## cubic BN, complex formed by a magnesium-on-boron substitution and a magnesium-on-boron substitution, charge 0, spin 1, about C2v symmetry, nucleus: N with 3 B at 1.51 to 1.53 Å and 1 Mg at 1.84 Å, 2.75 Å from the atom with the most spin, mean of 2 alike
DFT-HSE06 results
remark: probably depends on the cell's size
¹⁴N principal hyperfine coupling constant (smallest in magnitude): -0.43 MHz
principal component of A(¹⁴N) with the second-largest magnitude: -0.52 MHz
largest-magnitude principal value of the ¹⁴N hyperfine tensor: 10.4 MHz
core-polarization contribution to the ¹⁴N isotropic hyperfine coupling constant: -3.81 MHz

## wurtzite AlN [P63mc], Ge on Al's site next to Hf on Al's site, charge -1, spin 1/2, about Cs symmetry, nucleus: N with 3 Al at 1.88 to 1.90 Å and 1 Ge at 2.00 Å, 4.11 Å from the atom with the most spin, mean of 2 alike
DFT-HSE06 results
¹⁴N principal hyperfine coupling constant (smallest in magnitude): 14.1 MHz
principal component of A(¹⁴N) with the second-largest magnitude: 14.3 MHz
largest-magnitude principal value of the ¹⁴N hyperfine tensor: 18.4 MHz
core-polarization contribution to the ¹⁴N isotropic hyperfine coupling constant: -0.99 MHz

## Ga1 N1, complex formed by a cadmium-on-gallium substitution and a fluorine-on-nitrogen substitution, charge 0, spin 1/2, about C1 symmetry, nucleus: N with 4 Ga at 1.95 to 1.96 Å, 1.96 Å from the atom with the most spin
DFT-HSE06 results
remark: this charge is never the stable one
¹⁴N principal hyperfine coupling constant (smallest in magnitude): 10.6 MHz
principal component of A(¹⁴N) with the second-largest magnitude: 10.6 MHz
largest-magnitude principal value of the ¹⁴N hyperfine tensor: 14.9 MHz
core-polarization contribution to the ¹⁴N isotropic hyperfine coupling constant: -1.10 MHz